We ran ωB97M-V//ωB97X-D3(BJ) on gaseous MoCp(NO) (name: (cyclopentadienyl)(nitrosyl)molybdenum) and found that its proportion of Mo 5s character in the extra electron's orbital in the optimised anion structure is 32 %, its proportion of Mo 4d character in the extra electron's orbital in the optimised anion structure is 31 %, its proportion of O 2p character in the extra electron's orbital in the optimised anion structure is 12 %, its proportion of C 2p character in the extra electron's orbital in the optimised anion structure is 10 %, its proportion of N 2p character in the extra electron's orbital in the optimised anion structure is 8 % and its portion of the geometry-optimised anion's extra-electron orbital falling outside the shells occupied in the free atoms is 5 %. We ran DFT (r2SCAN) on the O_N–V_Si pair in sinoite (Si2N2O) (charge -1, atom: Si with 2 O at 1.62 Å and 2 N at 1.71 to 1.73 Å, 1.6 Å from the defect) and found that its QTAIM atomic charge of Si in the ground state is 3.16 e and its change in Si Bader charge relative to the perfect crystal is 0.03 e. We ran ωB97X-D3(BJ) on gaseous AsH(OMe) (name: hydrido(methoxo)arsenic) and found that its Hirshfeld charge q(As) is 0.17 e, its Hirshfeld charge on the terminal H atom bonded to the central As is -0.03 e, its q_Hirshfeld(OMe) is -0.14 e, its unpaired spin population on arsenic from Hirshfeld analysis is 0.83, its Hirshfeld spin population of the monatomic H ligand on the central As is 0.03 and its Hirshfeld α − β electron population of the CH3O fragment is 0.14. When the 14 O atoms (those within 4 Å of the defect) at an O vacancy (charge +2; the missing O was bonded to 3 In; nearest metals In at 2.5 Å, In at 2.7 Å, In at 2.8 Å, In at 2.9 Å and In at 3.6 Å) in amorphous In2O3 is calculated with DFT (r2SCAN) (remark: not checked against measurements; a learned potential made the glass; without the cell's charged background, about 0.2 eV higher per unit of positive charge), the average initial-state O 1s BE shift vs. the same atoms in the defect-free cell is 0.17 eV.